Calculated properties

We ran r2SCAN+rVV10 on an F atom (bonded to Hf; one of 4 alike) of intact adsorbed HfF4 on amorphous SiO2 with 4.1 OH per nm² (coverage 0.69 per nm²) (remark: one small patch, and a learned potential made the glass; the surface is metastable, as it has a lower form) and found that its internuclear distance of the fluorine-hafnium bond is 1.89 Å and its height h above the top non-H atom of the adsorbate-free slab is 2.7 Å.